First-principles data

Q: What does PBE give for GaAlSe3 (C2/m)?
A: The mean distance from the Se site to its first shell of neighbours is 2.538 Å.